DFT (PBEsol) gives Cd2Zn2STe3 [Pm] (remark: doubtful: the gap is so narrow that the bands may be crossed or inverted) a theoretical smallest valence-to-conduction band gap at the same k-point of 0.025 eV.

HISS+SOC gives Cu2STe2Ti [C2/m, #12] (with the lattice vectors of Cu2ZrSTe2) a theoretical smallest valence-to-conduction band gap at the same k-point of 1.038 eV.

r2SCAN meta-GGA gives HfN2NbTi2 [Pm, #6] a volume per atom of 13.3 Å³/atom.

DFT (PBEsol) gives RuV3 [Cmcm, #63] a volume per atom of 12.9 Å³/atom.

r2SCAN meta-GGA gives La2MnCoSi6 [Amm2] (-1.5% biaxial strain in the (001) plane) a volume per atom of 16.7 Å³/atom.

r2SCAN meta-GGA gives MoRu2 [Cmcm, #63] a lowest Γ-point phonon frequency excluding acoustic modes (imaginary reported as negative) of 99.75 cm⁻¹.

r²SCAN+SOC gives AlCu2 [P4/nmm, #129] a theoretical Eg of 0.00 eV.

DFT (PBEsol) gives AsO6SbSc2 [R3m, #160] (under biaxial strain of +1.6% in the (10-10) plane, other dimensions fixed) (remark: without LO-TO splitting) an ω_max(Γ) of 723 cm⁻¹.